Compound & Space group & Functional & net magnetic moment μ [μ_B/atom] \\
\hline
tetragonal La$_{2}$NiSnO$_{6}$ & P4/mmm, #123 & HSE03 & 0.20 \\